DFT results

We ran HSE06 on trigonal Ga2Hf8C3N3 (space group P-3m1, No. 164) and found that its density of states within about 0.4 eV of the Fermi level is 0.183 states/eV per atom.

When rhombohedral BiInS2 (space group R-3m, No. 166) is calculated with r2SCAN, the density of states within about 0.4 eV of the Fermi level is 0.146 states/eV per atom.

We ran HSE06 on rhombohedral Co3MnHf2 (space group R-3m, No. 166) and found that its density of states within about 0.4 eV of the Fermi level is 0.410 states/eV per atom, its spin polarisation near the Fermi level is -3.67 % and its largest spin moment on one atom is 3.276 μB.

When Hf2Bi (space group I4/mmm) is calculated with r2SCAN, the density of states within about 0.4 eV of the Fermi level is 0.757 states/eV per atom.

We ran r²SCAN+SOC on a platinum-for-nickel substitution (Pt_Ni) in orthorhombic NiNbTa (space group Fmmm, No. 69) (1 in every 12 substituted) and found that its density of states within about 0.4 eV of the Fermi level is 0.893 states/eV per atom.

When an aluminum-for-nickel substitution (Al_Ni) in L12 FeNi3 (space group Pm-3m, No. 221) (1 in every 24 substituted) is calculated with r²SCAN+rVV10, the density of states within about 0.4 eV of the Fermi level is 0.634 states/eV per atom, the spin polarisation near the Fermi level is -55.87 % and the largest spin moment on one atom is 3.198 μB.

We ran HSE06 on a niobium-for-vanadium substitution (Nb_V) in orthorhombic NiPtRuV (space group Pmmm, No. 47) (1 in every 8 substituted) and found that its density of states within about 0.4 eV of the Fermi level is 0.609 states/eV per atom.

We ran OFR2 on Au3Ag2 (space group P4/m) and found that its density of states within about 0.4 eV of the Fermi level is 0.257 states/eV per atom.

We ran PBEsol on a neutral cobalt antisite on the platinum site (Co_Pt) in trigonal NiPtCo2Fe2 (space group P3m1, No. 156) (periodic cell with 36 atoms) and found that its density of states within about 0.4 eV of the Fermi level is 0.803 states/eV per atom, its spin polarisation near the Fermi level is -37.80 %, its net spin moment of the cell is 59.46 μB and its largest spin moment on one atom is 2.804 μB.

We ran PBEsol on a cerium-for-niobium substitution (Ce_Nb) (12-fold site) in tetragonal Nb5Se4 (space group I4/m, No. 87) (1 in every 15 substituted) and found that its density of states within about 0.4 eV of the Fermi level is 0.665 states/eV per atom.

When tetragonal Sn2VTa5 (space group P-4m2, No. 115) is calculated with LDA, the density of states within about 0.4 eV of the Fermi level is 1.107 states/eV per atom.

When a vanadium-for-lead substitution (site 2 of 2) in rhombohedral Pb2NiPtO6 (space group R3, No. 146) (1 in every 6 substituted) is calculated with HSE12 (remark: not the ground state), the density of states within about 0.4 eV of the Fermi level is 0.008 states/eV per atom, the net spin moment of the cell is 5 μB and the largest spin moment on one atom is 1.779 μB.